DFT results

| compound | system | method | remark | result |
|---|---|---|---|---|
| H_i in a-In-Si-O (In:Si = 5:1) | structure 1, 155 atoms per cell | DD-PBE0 + transition-state theory with r2SCAN prefactors | a learned potential made the glass; the activation energy is too high, to judge by measurements on In-Ga-Zn oxides | log10 D (cm²/s) at 100 °C, q = +1 -16.7; log10 D (cm²/s) at 200 °C, q = +1 -13.6; log10 D (cm²/s) at 300 °C, q = +1 -11.6; log10 D (cm²/s) at 400 °C, q = +1 -10.1 |
| hydrogen interstitial (H_i) in a-In-Sn-Zn-O with In:Sn:Zn = 1:1:1 | structure 5, 150 atoms per cell | r2SCAN + transition-state theory | a learned potential made the glass; the activation energy is too high, to judge by measurements on In-Ga-Zn oxides | log10 D (cm²/s) at 100 °C, q = +1 -18.7; log10 D (cm²/s) at 200 °C, q = +1 -15.0; log10 D (cm²/s) at 300 °C, q = +1 -12.6; log10 D (cm²/s) at 400 °C, q = +1 -11.0 |
| hydrogen interstitial (H_i) in a-In-Ga-Sn-O with In:Ga:Sn = 4:1:1 | mean over samples | DD-PBE0 + transition-state theory with r2SCAN prefactors | a learned potential made the glass; the activation energy is too high, to judge by measurements on In-Ga-Zn oxides | common logarithm of the defect's effective diffusion coefficient in cm² s⁻¹, 100 °C, E_F = E_C, trapping at charge -1 included -19.6; common logarithm of the defect's effective diffusion coefficient in cm² s⁻¹, 200 °C, E_F = E_C, trapping at charge -1 included -15.8; common logarithm of the defect's effective diffusion coefficient in cm² s⁻¹, 300 °C, E_F = E_C, trapping at charge -1 included -13.2; common logarithm of the defect's effective diffusion coefficient in cm² s⁻¹, 400 °C, E_F = E_C, trapping at charge -1 included -11.5 |
| H_i in amorphous InGaZnO₄ with a low mass density of 5.24 g/cm³ | structure 1, 168 atoms per cell | DD-PBE0 + transition-state theory with r2SCAN prefactors | a learned potential made the glass; the activation energy is too high, to judge by measurements | log10 D (cm²/s) at 100 °C, q = +1 -16.1; log10 D (cm²/s) at 200 °C, q = +1 -12.9; log10 D (cm²/s) at 300 °C, q = +1 -10.8; log10 D (cm²/s) at 400 °C, q = +1 -9.4 |
| interstitial H in amorphous In-Ga-Zn oxide (In:Ga:Zn = 2:2:1) | 168-atom sample no. 2 | HISS + transition-state theory with r2SCAN prefactors | a learned potential made the glass; the activation energy is too high, to judge by measurements | log10 D (cm²/s) at 100 °C, q = +1 -23.4; log10 D (cm²/s) at 200 °C, q = +1 -18.5; log10 D (cm²/s) at 300 °C, q = +1 -15.3 |
| hydrogen interstitial (H_i) in a-In-Hf-Zn-O with In:Hf:Zn = 3:1:2 | structure 1, 145 atoms per cell | r2SCAN + transition-state theory | a learned potential made the glass; the activation energy is too high, to judge by measurements on In-Ga-Zn oxides | log10 D (cm²/s) at 100 °C, q = +1 -16.6; log10 D (cm²/s) at 200 °C, q = +1 -13.5; log10 D (cm²/s) at 300 °C, q = +1 -11.5; log10 D (cm²/s) at 400 °C, q = +1 -10.1 |